{"formula": "In4AlAsSb4(1 0 0) slab", "sg": "Imm2", "case": "9.0 Å film", "xc": "HISS", "ionization potential [eV]": 5.2}
{"formula": "In6AlAs2Sb5", "sg": "Cm", "xc": "HISS", "calculated gap between filled and empty levels [eV]": 0.106}
{"formula": "ordered CdS0.75Te0.25", "sg": "Cm", "case": "phosphorus on the tellurium site, 1 in 4", "xc": "r2SCAN+rVV10+SOC", "remark": "doubtful: it includes the strain energy of another functional's geometry", "substitution energy [eV]": 1.3}
{"formula": "cubic ScN", "case": "molybdenum on the scandium site, 1 in 16", "xc": "r2SCAN+rVV10", "substitution energy [eV]": 3.5}
{"formula": "YFe2Ge2 (yttrium iron germanide)", "sg": "I4/mmm", "case": "(1 0 0) surface, 7.9 Å film", "xc": "DFT (PBEsol)", "work function [eV]": 4.3}
{"formula": "La2Y4Sn3O2", "sg": "I4/mmm", "case": "neutral O vacancy, 33-atom cell", "xc": "r2SCAN+D3(BJ)-ATM", "remark": "doubtful: the average over energy may be far from the value at the Fermi level itself, and can even change the other way", "density of states within about 0.4 eV of the Fermi level [states/eV per atom]": 0.591}
{"formula": "Fe2PtNi", "sg": "R-3m", "xc": "DFT (PBEsol)", "volume [Å³/atom]": 12}
{"formula": "Ca-Pt-Pd-Ga compound CaPtPdGa2", "sg": "I-4m2", "case": "neutral palladium-site vacancy, 25-atom cell", "xc": "r2SCAN meta-GGA", "density of states within about 0.4 eV of the Fermi level [states/eV per atom]": 0.425}
{"formula": "BaSrLa2CoTe2O12", "sg": "R3", "xc": "OFR2", "largest spin moment on one atom [μB]": 2.605}
{"formula": "VSnS3Te", "sg": "P3m1", "case": "neutral antisite sulfur on the tin sublattice, 24-atom cell", "xc": "r2SCAN+D3(BJ)", "density of states within about 0.4 eV of the Fermi level [states/eV per atom]": 0.339, "spin polarisation near the Fermi level [%]": 72.57, "net spin moment of the cell [μB]": 4.701, "largest spin moment on one atom [μB]": 1.434}
{"formula": "Zr-Sc-Ir-Co compound Zr2ScIr6Co3", "sg": "C2/m", "xc": "PBEsol+DMFT", "largest lasting moment of a d shell in the paramagnet [μB]": 0.706, "largest instantaneous moment of a d shell [μB]": 1.615, "mass enhancement of the quasiparticles": 1.577}
{"formula": "IrIn2", "sg": "Fm-3m", "case": "(110) surface, 11.2 Å film", "xc": "PET-OMat-S (machine-learned potential)", "surface energy [J/m2]": 0.9}
{"formula": "Zr-Ga-Al compound ZrGa2Al3", "sg": "C2/c", "case": "(0 0 1) surface, 15.6 Å film", "xc": "r2SCAN meta-GGA", "work function [eV]": 4.1}
{"formula": "YMn4Si2 (yttrium manganese silicide)", "sg": "Cmmm", "case": "(1 1 0) surface, 14.7 Å film", "xc": "DFT (PBEsol)", "density of states within about 0.2 eV of the Fermi level [states/eV per atom]": 0.843}
{"formula": "Ba2AuAs", "sg": "Immm", "xc": "DFT (PBEsol)", "bulk modulus [GPa]": 41}
{"formula": "Cu2MnZrS4 (copper manganese zirconium sulfide)", "sg": "Fmm2", "case": "cadmium on the copper site, 1 in 8", "xc": "MS0", "net spin moment of the cell [μB]": 1.002, "largest spin moment on one atom [μB]": 4.230}